Task: estimate the HSE result for Al5N4As (#119) (remark: without LO-TO splitting).
Answer: highest zone-center phonon 765 cm⁻¹

Q: What does GGA-PBEsol give for Al3Sc4N7 (#166) (remark: without LO-TO splitting)?
A: The highest zone-center phonon is 739 cm⁻¹.